formula & space group & system & method & remark & result \\
\hline
MgO (magnesia) & - & magnesium vacancy defect adjacent to a lithium dopant on a magnesium site (VMg–LiMg), charge -1, spin 1, about C2v symmetry, nucleus: O with 5 Mg at 2.02 to 2.07 Å, 3.06 Å from the atom with the most spin, mean of 2 alike & hybrid DFT (HSE06) & - & net p spin on the atom (in its PAW sphere) 0.056 electrons \\
initially bare Si(100), with buckled dimers (p(2×2)), then modified (added HBr: 0.8 per nm²) & - & recoil ejection of SiH from the surface, kick along the outward normal to the group SiH as a whole, which has 3 Si-Si bonds to the surface and whose Si lies 2.02 Å below the highest atom, 1.18 nm² cell at 0 K & DFT (r2SCAN) & Bader's method divides the host's own bonds unreliably & Bader charge of the kicked Si (before the kick) 0.76 e; mean Bader charge of the Si bonded to it (before the kick) 0.14 e \\
HfZrO$_{4}$ (HZO) & Pc & tantalum dopant on a hafnium site adjacent to a nitrogen dopant on an oxygen site (TaHf–NO), ordered alloy, lowest-energy configuration for each charge state & DD-r2SCAN & not checked against measurements & transition level above valence band (0/-1) 5.39 eV; pressure coefficient of the transition level's height above the valence band (0/-1) 20 meV/GPa; pressure coefficient of the transition level's depth below the conduction band (0/-1) -7 meV/GPa \\
H-doped cubic SrTiO$_{3}$ (Pm-3m) with 2.08% of the O sites substituted (1.0×10²¹ cm⁻³) & - & neutral dopants in a periodic supercell, undoped r2SCAN lattice parameters, without SOC & HSE06 on r2SCAN geometries & this method missed its lab check & theoretical change in the band gap on doping (between the host-like band edges) 0.124 eV \\
gas-phase formation of SiH$_{2}$BrI and HI from SiH$_{2}$I$_{2}$ and HBr by protonolysis & - & - & ωB97M-V//ωB97X-D3(BJ) & - & reaction enthalpy at 298 K -11.1 kJ/mol; Gibbs energy of reaction at 100 °C and 1 bar -13.5 kJ/mol; Gibbs energy of reaction at 200 °C and 1 bar -14.2 kJ/mol; Gibbs energy of reaction at 300 °C and 1 bar -14.9 kJ/mol; Gibbs energy of reaction at 400 °C and 1 bar -15.6 kJ/mol \\
cubic Mo (molybdenum) & Im-3m & randomly distributed Zn_Mo substitutional defects, c = 6.0/100 per lattice site & r2SCAN on PBEsol geometries & - & density of states at the Fermi level 0.54 states/(eV atom) \\
gas-phase dissociative ionization e⁻ + YH(tBu)2 → YH(tBu) + tBu⁺ + 2 e⁻ & - & - & ωB97M-V//ωB97X-D3(BJ) & not checked against measurements & thermochemical threshold energy at 0 K 9.16 eV \\
As on Ga's site with added H near the interface of Al2O3 on cation-terminated In0.5Ga0.5As(001) & - & 0.6 Å into the In0.5Ga0.5As from interface 1, the upper cation-terminated (001) face of In0.5Ga0.5As against Al2O3 & hybrid DFT (HSE06) & one site in one model & net spin moment (charge state -1) 0.00 μB \\
zinc-blende ZnS & F-43m & interstitial H next to interstitial H, charge 0, D2d symmetry, local vibrational mode: the highest of 4, mainly a stretch of H-H & RPBE at r2SCAN's lattice & - & harmonic wavenumber (64-site cell, one k-point) 4194 cm-1 \\
monoclinic zirconium dioxide & P2$_{1}$/c & yttrium dopant on a zirconium site adjacent to a carbon dopant on an oxygen site (YZr–CO), charge 0, spin 1/2, on the O site with 3 Zr at a mean 2.09 Å, about C1 symmetry, nucleus: O with 3 Zr at 2.04 to 2.15 Å, 2.74 Å from the atom with the most spin & DD-PBE0 on HSE06 geometries & - & isotropic ¹⁷O hyperfine coupling a -7.68 MHz; axial ¹⁷O hyperfine coupling b (A∥ = a + 2b) -3.94 MHz; net spin on the atom (in its Voronoi cell) 0.031 electrons \\
monoclinic hafnia & P2$_{1}$/c & nitrogen at an interstitial site adjacent to a zirconium dopant on a hafnium site (N$_{i}$–Zr$_{Hf}$), charge -1, on the O site with 3 Hf at 2.04 to 2.14 Å, atom: O with 1 N at 1.51 Å, 2 Hf at 2.10 to 2.30 Å and 1 Zr at 2.19 Å, 1.5 Å from the defect & r2SCAN ΔSCF & such values missed their lab check & core-level O 1s binding-energy shift (relative to the same site in the perfect crystal) 1.34 eV; core-level O 1s binding-energy shift (relative to the mean over O's sites in the perfect crystal) 1.09 eV; initial-state part of the O 1s shift (relative to the same site in the perfect crystal) 1.52 eV; final-state (screening) part of the O 1s shift (relative to the same site in the perfect crystal) -0.18 eV \\
H interstitial near Si$_{3}$N$_{4}$ on both polar faces of GaN & - & 1.0 Å into amorphous Si$_{3}$N$_{4}$ from interface 1, Ga face (0001) of GaN against Si$_{3}$N$_{4}$, bonded to 1 N at charge +1 and to 1 Si at charge -1 & hybrid DFT (HSE06) & one site in one model; shallow levels aren't counted; the defect moves or rebonds away from this site & stable charge with the Fermi level at the VBM of GaN 1 e; stable charge with the Fermi level at the CBM of GaN -1 e \\
Ni(CH$_{2}$CHCH$_{2}$)$_{2}$* → Ni(CH$_{2}$CHCH$_{2}$)(CH$_{2}$CHCH)* + H* step on Si-terminated NiSi$_{2}$(111) at a CH$_{2}$CHCH$_{2}$ precoverage of 5.2 nm⁻² & - & cell cross-section 1.15 nm^2 & harmonic transition-state theory on r2SCAN+rVV10//rev-vdW-DF2 & the same calculation in rev-vdW-DF2 missed its lab check on clean surfaces' barriers; the surface itself rearranges; it may split as it lands; the layer has a lower arrangement that the search missed; the layer rearranges into a higher form than its reference, and a lower one may exist; the search may have missed a lower arrangement of the layer; may be too fast, as any rise to the separated fragments isn't counted & log10 of the forward rate constant in s⁻¹ (200 °C) -6.0; log10 of the forward rate constant in s⁻¹ (300 °C) -3.2; log10 of the forward rate constant in s⁻¹ (400 °C) -1.2 \\
Cl_i in a-In-Zn-O (In:Zn = 5:1) & - & average over sites & r2SCAN + transition-state theory & a learned potential made the glass; not checked against measurements; a lower hop is often missed; one hop doesn't show how mobile it is & log10 of the lowest-barrier hop's rate per second (charge -1, Cl moves to another place, at 100 °C) -4.4; log10 of the lowest-barrier hop's rate per second (charge -1, Cl moves to another place, at 250 °C) 0.5; log10 of the lowest-barrier hop's rate per second (charge -1, Cl moves to another place, at 400 °C) 3.3 \\
Ni(111) (clean surface) & - & ordered monolayer of the thiol C12H23F3S (R-SH → RS* + ½ H2, R = 12,12,12-trifluorododecyl), coverage 3.85 molecules nm⁻², 1 per surface cell & rev-vdW-DF2 & - & number of gauche bonds in the tails 0 per cell; mean number of bonds to the surface 2 per molecule; mean bond length from the molecule's S to the surface's Ni 2.17 Å \\
a single Hf adatom on monolayer 1T-SnS2 & - & - & transition-state theory on PBEsol & the same calculation in r2SCAN+rVV10 missed its lab check on barriers; the prefactor is assumed, and may be tenfold off & rate per path of hopping in the easiest direction (25 °C) 0.15 s⁻¹; rate per path of hopping in the easiest direction (100 °C) 100 s⁻¹; rate per path of hopping in the easiest direction (250 °C) 190000 s⁻¹; rate per path of hopping in the easiest direction (400 °C) 1.3e+07 s⁻¹ \\
the aqueous equilibrium [Ce(C2O4)(H2O)7]⁺ ⇌ [Ce(C2O4)(OH)(H2O)4] + 2 H2O + H⁺ & - & ligand, in any protonation state: oxalate & r2SCAN-D4/SMD//B3LYP-D4 with no outer waters and a literature proton hydration energy & the same calculation in ωB97M-V/SMD missed its lab check; the method's mean absolute error on like measurements is 4.0 log units; a structure keeps a stray imaginary mode; Ce's f orbital was held fixed, which can move it by several kJ/mol & pKa at 25 °C 9.7 \\
polar orthorhombic (Pca21) HfO$_{2}$ with Ca on 6.25% of the cation sites and compensating vacancies on 3.12% of the O sites & - & +2% biaxially strained (111) film, disorder represented by a single Hf$_{30}$Ca$_{2}$O$_{62}$ SQS, concerted polarization flip via Pbcm as the oxygens pass between cations from one side of their plane to the other & r2SCAN+rVV10 & - & mean travel of the anions relative to the cations 0.747 Å; effective charge of an anion over its travel -2.00 e \\
gaseous ZnEt2(AsH3) & - & name: (arsine)diethylzinc & binary-encounter-Bethe (BEB) theory on G0W0 levels//ωB97X-D3(BJ) & not checked against measurements & electron energy at the peak of the ionization cross section 71 eV \\
(50-53) TB in WC-type TaN & - & - & RPBE & not checked against measurements; a lower structure may exist; the cut leaves faces that lie above the crystal's plain ones & work of separation 3.21 J/m² \\
hexagonal TaSi$_{2}$ (tantalum disilicide) & P6$_{2}$22 & yttrium dopant on a silicon site (YSi) & DFT (r2SCAN) & not checked against measurements & solution energy (against bulk Y and bulk Si) 3.20 eV \\
first transition state in the aqueous cleavage of the Si-O bond of Si(OH)3-OB(OH)2 (a cluster model of borosilicate glass) by HF2⁻ with NH4⁺ & - & 3 further explicit waters, etchant at 1 mol/L, its parts already together, associative path; at this point: Si-F forms & B3LYP-D4/C-PCM & - & Si-O distance (bond to the leaving group) 1.666 Å; magnitude of the imaginary frequency 163 cm-1; Si-F distance (forming bond) 2.192 Å; angle between the forming bond and the bond to the leaving group 177 degrees \\
single Cu adatom on monolayer h-BN under 3% of biaxial tension & - & - & r2SCAN+rVV10 & this method missed its lab check on metal adatoms & adsorption energy from the free atom (negative if bound) -0.639 eV \\
amorphous In-Zn oxide (In:Zn = 1:1) & - & Zn atom (bonded to 4 O; 3.84 Å from the defect) at interstitial H (charge +1; as a hydroxyl; nearest metals In at 2.6 Å, In at 2.7 Å, In at 2.7 Å, In at 2.8 Å and In at 2.9 Å) & HSE06 on r2SCAN geometries & such values missed their lab check; a learned potential made the glass & quadrupole coupling C_Q of ⁶⁷Zn 10.0 MHz \\
interstitial O near the interface of orthorhombic Hf0.5Zr0.5O2(100) on amorphous SiO2 & - & 0.5 Å into the amorphous SiO2 from interface 2, bonded to 1 O + 1 Zr at charge 0, bonded to 1 Hf + 1 Si + 1 Zr at charge -2 & hybrid DFT (HSE06) & one site in one model & net spin moment (charge state 0) 0.00 μB; length of the O atom's shortest bond, to O (charge state 0) 1.461 Å; intrinsic atomic orbital (IAO) charge of the O atom (charge state 0) -0.41 e \\
c-boron arsenide & - & tungsten at an interstitial site (W$_{i}$), neutral defects at 1e20 cm⁻³ & HSE06 (partly with r2SCAN force constants) + T-matrix and Boltzmann transport & the same calculation in r2SCAN missed its lab check; from a small supercell, whose images affect the defect strongly & mean phonon-defect scattering rate (1.5 THz) 4.1 ns⁻¹; mean phonon-defect scattering rate (2 THz) 21 ns⁻¹; mean phonon-defect scattering rate (3 THz) 420 ns⁻¹; mean phonon-defect scattering rate (4 THz) 160 ns⁻¹; mean phonon-defect scattering rate (6 THz) 140 ns⁻¹; mean phonon-defect scattering rate (8 THz) 160 ns⁻¹ \\
cubic Rh (rhodium metal) & Fm-3m & (111) cleavage through a layer of substitutional W on Rh sites, Γ_W = 4.0 nm⁻² (1 per 4 primitive 2D cells), cell charge q = 0, cut between atomic planes spaced by 2.19 Å, post-cleavage state with W on the geometry-optimized surface & DFT (r2SCAN) & r2SCAN probably overstates the clean faces' magnetism & work function (of the face with W) 5.19 eV \\
polar orthorhombic (Pca21) Hf$_{0.25}$Zr$_{0.75}$O$_{2}$ with Mg on 6.25% of the cation sites and compensating vacancies on 3.12% of the O sites & - & zero pressure, single Zr$_{23}$Hf$_{7}$Mg$_{2}$O$_{62}$ SQS realization, uniform (no nucleation or domain walls) switching via Pbcm with through-plane O displacement past the cations & DFT (PBEsol) & the same calculation in r2SCAN+rVV10 missed its lab check; real films switch at far lower fields & intrinsic coercive field from the path's steepest slope (forward) 18.9 MV/cm; intrinsic coercive field from the path's steepest slope (backward) 14.0 MV/cm \\
an extra Ga atom in amorphous LaAlO3 & - & charge 0, mean over cells' lowest sites & DFT (r2SCAN) & not checked against measurements; a learned potential made the glass; charge or spin leaves the guest in some cells & solution energy (against bulk Ga) 2.13 eV; solution energy (against a free Ga atom) -0.70 eV \\
the gas-phase dissociative ionization e⁻ + GaMe2(OAc) → GaMe2⁺ + OAc + 2 e⁻ & - & - & CCSD(T)//ωB97X-D3(BJ) & not checked against measurements & thermochemical threshold energy at 0 K 11.13 eV \\
amorphous gallium zinc oxide with an atomic Ga:Zn ratio of 2:1 & - & Ga atom (bonded to 4 O and 1 H; to 5 O without the defect; 1.76 Å from the defect) at interstitial H (charge -1; as H on metal; nearest metals Ga at 1.7 Å, Ga at 1.8 Å, Zn at 2.7 Å, Zn at 3.0 Å and Ga at 3.1 Å) & DFT (r2SCAN) & not checked against measurements; a learned potential made the glass; usually not the lowest form at this charge; without the cell's charged background, about 0.2 eV higher per unit of positive charge; with the core hole its sign may differ & initial-state Ga 1s binding-energy shift (relative to its element's mean in the defect-free film) -0.17 eV; initial-state Ga 1s binding-energy shift (relative to the same atom without the defect) -0.34 eV \\
polar orthorhombic (Pca21) ZrO2 with La on 6.25% of the cation sites and compensating vacancies on 1.56% of the O sites & - & clamped to the polar phase's (001) plane at -1% biaxial strain, in its own lowest orientation, one quasi-random Zr30La2O63 cell & DFT (r2SCAN) & not checked against measurements & energy relative to the polar Pca21 film 0.0 meV per formula unit \\